{"formula": "adsorbed SiH2Cl2 on clean Pnma NiSi(010), with b the shortest cell edge", "case": "coverage 0.89 per nm², intact", "xc": "r2SCAN+rVV10", "remark": "the thin slab distorts; the surface is metastable, as it has a lower form; at best metastable, as a reacted form is lower in r2SCAN+rVV10", "deformation energy of the surface [eV]": 0.29, "deformation energy of the adsorbate [eV]": 3.79, "interaction energy of the deformed adsorbate and surface [eV]": -5.69, "nonlocal dispersion term of the adsorption energy [eV]": -0.43, "zero-point energy change on adsorption [eV]": -0.02, "highest harmonic wavenumber of the adsorbate [cm-1]": 2225}
{"formula": "silicon (100) (clean p(2×2) buckled-dimer starting surface, added fluorine coverage 13.5 nm⁻²)", "case": "one impact of a neutral 25 eV Ar atom, incident along the normal, on a line that passes 1.99 Å from F 0.9 Å above the top and 1.23 Å from F 0.2 Å below the top, slab at 0 K, depths below the host's highest atom, negative above it", "xc": "r2SCAN molecular dynamics", "remark": "one trajectory, not a mean", "distance from the projectile to its nearest atom (at 32.7 fs) [Å]": 1.93, "distance from the projectile to its nearest atom (at 40.5 fs) [Å]": 2.08, "distance from the projectile to its nearest atom (at 89.6 fs) [Å]": 2.39, "distance from the projectile to its nearest atom (at 161.6 fs) [Å]": 2.52, "distance from the projectile to its nearest atom (at 215.6 fs) [Å]": 3.36, "distance from the projectile to its nearest atom (at 269.6 fs) [Å]": 3.59}
{"formula": "gas-phase dissociative ionization e⁻ + SiMeBr → SiBr + CH3⁺ + 2 e⁻", "xc": "B2GP-PLYP-D3(BJ)//ωB97X-D3(BJ)", "remark": "not checked against measurements", "thermochemical threshold energy at 0 K [eV]": 12.78}
{"formula": "aqueous cleavage of the B-O bond of B(OH)2-OPO(OH)2 (a cluster model of borophosphosilicate glass) by water", "case": "3 further explicit waters, in pure water, associative path", "xc": "PBE0-D3(BJ)/SMD//B3LYP-D4", "remark": "this method missed its lab check", "Gibbs energy barrier at 25 °C (largest rise from the reactants or any minimum reached first) [kJ/mol]": 30.1, "log10 of the Eyring rate per bond in s⁻¹ (25 °C, in pure water)": 7.5}
{"formula": "amorphous phase of In-Ga-Zn-O with 2:3:1 cation stoichiometry", "case": "O atom (bonded to 1 In, 1 Ga and 1 Zn at 1.80 to 2.14 Å), defect-free, quenched sample 2", "xc": "r2SCAN with semicore states", "remark": "such values missed their lab check; a learned potential made the glass", "quadrupole coupling C_Q of ¹⁷O [MHz]": 4.82}
{"formula": "h-BN-like AlN with 50% Ga substitution on the cation sublattice, layers constrained to be planar", "case": "stress-free, one quasi-random Al24Ga24N48 cell", "xc": "r2SCAN+rVV10", "remark": "not checked against measurements", "energy relative to the wurtzite phase [meV per formula unit]": 394.5}
{"formula": "OH-terminated amorphous HfO2 (6.7 OH nm⁻²)", "case": "MoO2Cl2 adsorbed on a full inhibitor layer of butanethiol (bound by BuSH + OH* → C4H9S* + H2O; 3.3 per nm²), 1.19 nm² cell, gas at 10 Pa", "xc": "transition-state theory on optB88-vdW//r2SCAN+rVV10", "remark": "not checked against measurements; one patch of a glass that a learned potential made; with estimated vibrations", "log10 of the equilibrium fractional coverage by the intact molecule, ignoring reactions (400 °C)": -4.9}
{"formula": "OH-terminated amorphous SiO2 (4.1 OH nm⁻²)", "case": "dicarbonyl(cyclopentadienyl)cobalt adsorbed, 1.45 nm² cell", "xc": "rev-vdW-DF2//r2SCAN+rVV10", "remark": "not checked against measurements; one patch of a glass that a learned potential made; the slab has a lower form", "molecular adsorption energy (negative if bound) [eV]": -0.83}